Computed values

PtPd3Si4 (Pm) (+3.6% biaxial strain in the (010) plane) was studied in r2SCAN meta-GGA, where its unit cell dimension a equals 5.780 Å, its unit-cell parameter b equals 3.335 Å, its c equals 6.295 Å, its ρ equals 8.575 g/cm³, its mean distance to the closest neighbouring atom equals 2.461 Å and its minimum distance from Si to its nearest neighbors equals 2.447 Å. Within GGA-PBEsol, Mg₆S₄TeSe (P3) is found to have a unit cell dimension a of 7.178 Å, a c of 6.626 Å, a ρ of 2.700 g/cm³, a mean distance to the closest neighbouring atom of 2.478 Å, a minimum distance from Te to its nearest neighbors of 2.738 Å and a longest Te bond length in the first coordination shell of 2.809 Å. Al₄HgNi (R3̄m) (-1% (0001) biaxial strain) was studied in GGA-PBEsol, where its unit cell dimension a equals 4.096 Å, its c equals 21.33 Å, its ρ equals 5.904 g/cm³, its mean distance to the closest neighbouring atom equals 2.431 Å, its minimum distance from Hg to its nearest neighbors equals 2.663 Å and its longest Hg bond length in the first coordination shell equals 2.859 Å. Within r2SCAN meta-GGA, VNbO₅ (Pmn2₁) (uniaxial [010] strain of -2%) is found to have a unit cell dimension a of 3.708 Å, a unit-cell parameter b of 3.925 Å, a c of 12.41 Å, a ρ of 4.117 g/cm³, a mean distance to the closest neighbouring atom of 1.771 Å and a minimum distance from Nb to its nearest neighbors of 1.784 Å.